First-principles data

According to ωB97M-V/SMD//B3LYP-D4, the aqueous cleavage of the Si-O bond of Si(OH)-O at a corner of the cage Si4O6, whose other corners bear H (a cluster model of SiO2) by HF with H3O⁺ (3 extra explicit H2O, [preassociated etchant] = 1 M, associative mechanism) (remark: this method missed its lab check; the change with temperature is unreliable) has a Gibbs free energy of activation ΔG‡ at 80 °C for the greatest climb from the reactants or any previously reached minimum of 59.8 kJ mol⁻¹ and a log10 of the Eyring rate constant per bond (s⁻¹) at 80 °C and 1 M preassociated etchant of 4.0.

According to LAK, a Ti vacancy in a stack of monoclinic HfO2(001) between Ti3AlC(001) electrodes (4.1 Å inside the electrode from interface 1, at a site bonded to 4 Al + 2 C, 7.5×10¹³ per cm²) (remark: one site in one model; only its sign was checked against measurements) has an electron injection barrier shift (positive = EWF increase) of 0.01 eV.

At the CCSD(T)//ωB97X-D3(BJ) level, the homogeneous gas reaction in which GaF3 and BCl3 swap ligands to yield GaClF2 and BCl2F (remark: not checked against measurements) shows an enthalpy of reaction at 298 K of -93.6 kJ mol⁻¹.

At the HSE06 (relaxed in HSE06) level, hydrogen interstitial (H_i) in amorphous In-Ga oxide with In:Ga = 1:5 (remark: a learned potential made the glass; not checked against measurements; the RPA puts such levels lower in energy; some of its traps are shallow in r2SCAN, and may ionise in a larger cell) shows a transition energy E(+1/-1), standard deviation over sites of 0.23 eV and a site-to-site variation (standard deviation) of the +1/-1 level, after any energetically favourable hop at each charge of 0.25 eV.

At the harmonic transition-state theory on r2SCAN+rVV10//rev-vdW-DF2 level, the splitting of surface-bound SiHCl2 into surface-bound SiHCl and one chlorine adatom on the molybdenum/silicon-terminated (110) face of tetragonal MoSi2 (remark: the same calculation in rev-vdW-DF2 missed its lab check on barriers) shows a decadic logarithm of the forward rate coefficient in s⁻¹ at 200 °C of 12.3, a decadic logarithm of the forward rate coefficient in s⁻¹ at 300 °C of 12.5, a decadic logarithm of the forward rate coefficient in s⁻¹ at 400 °C of 12.6 and a log10 of the reverse reaction rate per site in s⁻¹ at unit coverages and 300 °C of 7.8.

At the r2SCAN+rVV10 level, benzotriazole adsorbed on amorphous SiO2 with 4.1 OH per nm² (1.45 nm² cell) (remark: one patch of a glass that a learned potential made; the slab has a lower form) shows an adsorption-induced dipole moment per cell, positive if its positive end points away from the surface of -0.27 e Å, a ZPE correction to the adsorption energy of 0.08 eV and a ΔS_ads^harm at 250 °C, 1 bar of -203 J/(mol K).

According to BEEF-vdW on rescaled rev-vdW-DF2 geometries, B substituting for one Ir atom in the first layer of the Ir(111) surface (B displaced from the lattice site after relaxation) (remark: the same calculation in rev-vdW-DF2 missed its lab check on pure metals) has a formation energy of substitutional B at the Ir site relative to BH3(g) − 3/2 H2(g) and Ir(s) of 0.09 eV and a segregation energy relative to the equivalent site 4.4 Å below the surface (negative if this site is favored) of -0.69 eV.

At the PBEsol level, Ir on Ti's site in TiSi2 (Fddd) (with a the shortest axis and c the longest) (remark: not checked against measurements) shows a relative formation energy of Ir (most stable site = 0) under extreme Ti-rich conditions, at which a native defect forms at no energy cost of 0.59 eV, a relative formation energy of Ir (most stable site = 0) under extreme Si-rich conditions, at which a native defect forms at no energy cost of 0.00 eV and a ΔEf relative to the most stable Ir site (midpoint chemical potentials) of 0.00 eV.